Ti (P6/mmm) by optB88-vdW → average Fermi velocity 2.194 10⁵ m/s